First-principles data

r2SCAN meta-GGA predicts that a (112̄0)-oriented Ta₂Nb₂CN₃ surface in P3̄m1, No. 164 (4.6 Å slab) has a γ_surf of 2.65 J/m2.
PET-OMat-S (machine-learned potential) predicts that a (112̄0)-oriented surface of dibarium nitride (Ba₂N) in R3̄m, No. 166 (5.9 Å slab) has a γ_surf of 0.26 J/m2.
HSE06 hybrid DFT predicts that the (010) surface of Sr2N2Cl in C2/c (8.1 Å film) (remark: doubtful: it includes the strain energy of another functional's geometry) has a γ_surf of 0.53 J/m2.
HSE06 hybrid DFT predicts that a (001)-oriented Pd₂B surface in Pnnm, No. 58 (4.7 Å slab) (remark: doubtful: it includes the strain energy of another functional's geometry) has a γ_surf of 1.99 J/m2.